First-principles data

SnZrNb2S8 (#156), +1.6% biaxial strain parallel to (0001) / PBE+D3(BJ) / density of states within about 0.4 eV of the Fermi level: 0.368 states/eV per atom / energy relative to the unstrained cell: 5.506 meV/atom / mean in-plane stress, positive in tension: 2.635 GPa
Ni3Ag3Sb2 (#99) / DFT (PBEsol) / formation energy: 0.03 eV per atom
Al3PAsSb (#8), (001) in-plane biaxial strain of +4.5%, no out-of-plane cell relaxation / DFT (PBE) / energy relative to the unstrained cell: 43.20 meV/atom / mean in-plane stress, positive in tension: 5.656 GPa
GaAlBN3 (#156) / optB88-vdW / electron effective mass: 0.42 electron masses